| formula | case | functional | remark | result |
|---|---|---|---|---|
| rearranged configuration of F- and NH-bearing amorphous Si3N4 | one impact of a neutral 50 eV Ar atom, incident along the normal, on a line that passes 1.77 Å from H 0.7 Å above the top and 1.30 Å from N at the top, slab at 0 K, depths below the host's highest atom, negative above it | r2SCAN molecular dynamics | the total energy wasn't well conserved; one trajectory, not a mean; a learned potential made the glass | potential energy change ΔV at 25 fs along the trajectory 21.93 eV; potential energy change ΔV at 33.1 fs along the trajectory 21.24 eV; potential energy change ΔV at 58.3 fs along the trajectory 30.62 eV; potential energy change ΔV at 100.8 fs along the trajectory 29.25 eV; potential energy change ΔV at 157.3 fs along the trajectory 23.85 eV; potential energy change ΔV at 190.2 fs along the trajectory 21.97 eV |
| organosilica glass (SiCOH) with Si:CH3 = 3:1 (model composition Si30C10O55H30) | reaction Si-CH3 + NH3 → Si-NH2 + CH4 of one molecule with one Si-CH3 bond, at one 1.83 Å bond picked for a low product, with the attacked Si bonded to 3 O and 1 C, and the leaving C to 3 H and 1 Si at angles of 109°, 112° and 113° to the bond | PBE0-D3(BJ) on r2SCAN+rVV10 geometries | the glass is a bond-switching model | calculated zone-center band gap of the bare supercell before adding the molecule 7.95 eV; calculated supercell band gap at Γ with the unreacted molecule nearby 7.02 eV; calculated Eg (Γ point, TS) 6.00 eV; calculated band gap Eg of the simulation cell (Γ point, product) 6.89 eV |